crystal  space group  system  functional  remark  highest zone-center phonon [cm⁻¹]
Ti2TaNbCu8  C2/m  +1% biaxial strain in the (010) plane  PBEsol  without LO-TO splitting  310
V₂TiW₃C₆  P3m1, no. 156  -  PET-OMAD-S (machine-learned potential)  without LO-TO splitting  723